First-principles data

DD-PBE0 on HSE06 geometries run on monoclinic hafnium(IV) oxide, H-S pair (H_i–S_O), charge 0, spin 1/2, on the O site with 3 Hf at a mean 2.08 Å, about C1 symmetry, nucleus: O with 3 Hf at 2.05 to 2.11 Å and 1 H at 2.31 Å, 2.31 Å from the atom with the most spin (remark: this charge is never the stable one) finished: ¹⁷O Fermi contact term = -5.00 MHz, anisotropic ¹⁷O hyperfine coupling constant b (A∥ = a + 2b) = -2.88 MHz, CQ(¹⁷O) = -0.87 MHz, net spin within the atom's Voronoi cell = 0.019 electrons
r2SCAN on HSE06 geometries run on θ-aluminum(III) oxide (C2/m, #12), H-F pair (H_i–F_O), charge +1, spin 1/2, on the O site with 3 Al at a mean 1.83 Å, about C1 symmetry, nucleus: O with 4 Al at 1.82 to 2.02 Å, 2.3 Å from the atom with the most spin (remark: this charge is never the stable one; in a test radical the isotropic part was over 25% off the all-electron value) finished: ¹⁷O Fermi contact term = -17.6 MHz, anisotropic ¹⁷O hyperfine coupling constant b (A∥ = a + 2b) = -4.07 MHz
PBEsol on HSE06 geometries run on monoclinic ZrO2 (P21/c), Hf on Zr's site next to N on O's site, charge 0, spin 1/2, on the O site with 3 Zr at a mean 2.09 Å, about C1 symmetry, nucleus: O with 3 Zr at 2.05 to 2.15 Å, 2.83 Å from the atom with the most spin (remark: this charge is never the stable one) finished: ¹⁷O Fermi contact term = -4.30 MHz, anisotropic ¹⁷O hyperfine coupling constant b (A∥ = a + 2b) = -5.80 MHz, net spin within the atom's Voronoi cell = 0.037 electrons
DD-PBE0 on HSE06 geometries run on HfZrO4 (Pc), Si on Hf's site next to a vacancy of O, polar orthorhombic phase, Hf and Zr in alternate (001) planes, charge +1, spin 1/2, on the O site with 2 Hf and 2 Zr at a mean 2.19 Å, about C1 symmetry, nucleus: O with 2 Zr at 2.03 to 2.18 Å and 1 Hf at 2.09 Å, 3.5 Å from the atom with the most spin (remark: this charge is never the stable one) finished: ¹⁷O Fermi contact term = -5.38 MHz, anisotropic ¹⁷O hyperfine coupling constant b (A∥ = a + 2b) = -2.58 MHz, CQ(¹⁷O) = 1.82 MHz, net spin within the atom's Voronoi cell = 0.031 electrons
DD-PBE0 on HSE06 geometries run on magnesium monoxide, Sc-Sc pair (Sc_Mg–Sc_Mg), charge 0, spin 1, about D2h symmetry, nucleus: O with 6 Mg at 2.08 to 2.11 Å, 4.7 Å from the atom with the most spin, mean of 2 alike finished: ¹⁷O Fermi contact term = -0.91 MHz, anisotropic ¹⁷O hyperfine coupling constant b (A∥ = a + 2b) = -0.14 MHz, CQ(¹⁷O) = 0.58 MHz, net spin within the atom's Voronoi cell = 0.001 electrons